HSE06 (relaxed in HSE06) gives interstitial O in amorphous InGaZnO4 (cooled at 3 K/ps) (at a site where it rests at charge 0 as a peroxide ion, with O bonded to Ga at 1.93 Å, Ga at 1.94 Å, and O bonded to In at 2.25 Å, Zn at 2.38 Å) (remark: a learned potential made the glass; not checked against measurements, and a related check on crystals missed; the RPA puts such levels lower in energy; one site in one model) a transition level ε(0/-2) measured down from the CBM of 0.83 eV.